Computed values

TlIn₂TiBr₆ (space group No. 2) was studied in r2SCAN+U+rVV10, where its hull distance equals 39 meV atom⁻¹, its crystallographic density D_x equals 4.83 g/cc and its energy of formation including the spin-orbit interaction equals -1.004 eV per atom.
Pd₆AuBi (space group No. 225) was studied in r²SCAN, where its 6p orbital population per Bi atom (occupied states) equals 2.9 and its occupied Bi 6p band centre relative to E_F equals -4.73 eV.
Zr₂Zn₃Ga₃ (space group No. 47) was studied in r²SCAN, where its elastic modulus c44 equals 79.9 GPa, its elastic modulus c55 equals 81.1 GPa and its elastic modulus c66 equals 84.1 GPa.
(NO)(IF5)(NO3) (space group P-1) was studied in r2SCAN+rVV10, where its average QTAIM atomic volume of N equals 7.4 Å^3, its average QTAIM atomic volume of I equals 12.7 Å^3, its average QTAIM atomic volume of O equals 13.8 Å^3 and its average QTAIM atomic volume of F equals 14.7 Å^3.
Cu5MnF12 (space group C2/m) was studied in r2SCAN+U, where its shortest Cu–F distance equals 1.89 Å and its shortest Mn–F distance equals 2.01 Å.
Within r²SCAN, GdNi₅ (space group No. 191) is found to have a σ_abs/V for a small spherical nanoparticle in water at λ = 400–700 nm of 16 μm²/μm³ and a σ_abs/V for a small spherical nanoparticle in water at λ = 700–1350 nm of 4.3 μm²/μm³.
KTl2AsI6 (space group R3) was studied in r2SCAN+rVV10, where its average QTAIM atomic volume of K equals 21.8 Å^3, its average QTAIM atomic volume of Tl equals 36.4 Å^3, its average QTAIM atomic volume of As equals 18.3 Å^3 and its average QTAIM atomic volume of I equals 50.3 Å^3.
Within r²SCAN, Ba₂SrAu₃ (space group No. 164) is found to have a real part of the relative permittivity at 633 nm of -3.0 and an imaginary dielectric function ε_2(633 nm) of 6.7.
Ni5ZnS (space group P4/mmm) was studied in r²SCAN, where its DOS at E_F equals 0.26 per eV per atom.
Within r2SCAN+U+rVV10, K4Mn3SnCl12 (space group Im-3m) is found to have a T_N of 61 K, a magnetic ordering temperature in the mean-field approximation of 95 K, an asymptotic Curie temperature of -93 K, a width of the magnon spectrum of 9.8 meV and a maximum magnon propagation speed of 4.4 km/s.
Within r2SCAN + spin-orbit coupling, GeRuSe (space group Pmn21) is found to have a spin splitting ΔE_VB of 0.00 meV and a conduction-band spin splitting of 53 meV.
Within r²SCAN, Au₁₀Zn₆Ga (space group No. 162) is found to have a 5d-projected local density of states at the Fermi level per eV per gold atom of 0.078, a 3d-projected local density of states at the Fermi level per eV per zinc atom of 0.005, a 4s-projected local density of states at the Fermi level per eV per gallium atom of 0.087 and a 4p-projected local density of states at the Fermi level per eV per gallium atom of 0.53.